Crystal; Space group; System; Theory; Remark; Result
amorphous In-Ga-Zn oxide (In:Ga:Zn = 1:1:4); -; "O vacancy (charge +1; the missing O was bonded to 4 Zn; nearest metals Zn at 1.9 Å, Zn at 1.9 Å, Zn at 2.7 Å, Zn at 2.7 Å and Zn at 3.4 Å)"; HSE06 on r2SCAN geometries; "not checked against measurements; a learned potential made the glass; it may ionize in a larger cell; this form is never the stable one in HSE06"; "standard deviation of the whole ESR pattern from In, Ga and H hyperfine splittings 13.0 mT; standard deviation of the whole ESR pattern from In, Ga and H hyperfine splittings (without the nucleus that adds most) 9.3 mT; participation ratio of the spin (as a share of a cell of about 160 atoms) 0.048"
diamond cubic Si; Fd-3m; Cl on Si's site, charge +2, spin 1/2, about C2v symmetry; PBEsol on HSE06 geometries; another electronic state than HSE06's; "net spin on all the Cl atoms 0.02 electrons; net spin on all the Si atoms 0.98 electrons"
Zn-Ta co-doped wurtzite AlN with 16.7% Zn and 8.33% Ta on the cation sites; -; fully relaxed, single Al36Zn8Ta4N48 SQS; r2SCAN+rVV10; not checked against measurements; "lattice constant a 3.160 Å; lattice constant c 5.041 Å"
methylated amorphous SiO2 with 2.8 Si-CH3/nm² and 1.4 OH/nm² (model of SiOCH); -; reaction O-H* + SiMe2(tBu)(NMe2) → O-SiMe2(tBu)* + HNMe2 (SiMe2(tBu)(NMe2) = (tert-butyl)(dimethylamino)dimethylsilane), surface cell area 1.45 nm²; ωB97M-V//r2SCAN+rVV10 with a CCSD(T) cluster correction; "not checked against measurements; one patch of a glass that a learned potential made; the slab may have a lower form"; "reaction energy (from the separated reactants to the adsorbed products) -1.53 eV; reaction energy (from the separated reactants to the separated products) -1.10 eV; desorption energy of the gaseous product 0.43 eV"
the reaction Al(C2H5)3Br* → Al(C2H5)2Br* + C2H5* on Al-terminated Al3Ti(110); -; -; rev-vdW-DF2; "this method missed its lab check; only an estimate, as no saddle converged; a reactant or product has no intact minimum"; activation barrier from the adsorbed reactant 0.32 eV
N/Ti-terminated TiN(100) with adsorbed CH3F; -; -; rev-vdW-DF2; this method missed its lab check; "adsorption energy (negative if bound) -0.38 eV; formation energy (against CH4(g), HF(g) and H2(g)) 0.73 eV"
Al3Hf; I4/mmm; exchange of a host Al atom with a neighboring Al vacancy, Al(2b) → Al(4d) jump, d = 2.96 Å, fractional displacement (0, -0.5, 0.25), D0_22 structure; PBEsol; not checked against measurements; "energy barrier 0.74 eV; energy barrier of the reverse jump 1.17 eV"
cubic diamond (C); -; F at a substitutional site (F_{C}), -1 charge state, spin-1, near-C_3v symmetry; HSE06; "such values missed their lab check; not corrected for spin contamination"; "zero-field splitting D (spin-spin part only) 3339 MHz; size of the zero-field splitting E (spin-spin part only) 0.00 MHz"